First-principles data

1. Zr4WZn3 (space group P4/mmm), (110) surface, 4.7-Å-thick slab: HSE06 (remark: doubtful: it includes the strain energy of another functional's geometry) γ_surf 1.89 J m⁻²
2. Mg3PtPd2Ga3 (space group P-62m), (10-10) surface, 6.0-Å-thick slab: TM (remark: doubtful: it includes the strain energy of another functional's geometry) γ_surf 1.43 J m⁻²
3. Ga6P5Sb (space group Cm), (010) surface, 11.7 Å film: HSE06 γ_surf 0.89 J m⁻²
4. CaY2As2 (space group P4/mbm), (100) surface, 11.6-Å-thick slab: vdW-DF-cx (remark: doubtful: it includes the strain energy of another functional's geometry) γ_surf 1.60 J m⁻²
5. U2Ir2Sn (space group P4/mbm), (100) surface, 11.4 Å film: r2SCAN (remark: doubtful) γ_surf 1.60 J m⁻²
6. La4Sc (space group I4/mmm), (101) surface, 10.7-Å-thick slab: r2SCAN+SOC (remark: doubtful: it includes the strain energy of another functional's geometry) γ_surf 0.94 J m⁻²
7. HfTiMo2N4 (space group C2/m), (010) surface, 5.8 Å film: HISS (remark: doubtful: it includes the strain energy of another functional's geometry) γ_surf 2.08 J m⁻²
8. CrPdAs (space group Pnma), (001) surface, 15.1-Å-thick slab: MACE-MPA-0 (machine-learned potential) γ_surf 0.96 J m⁻²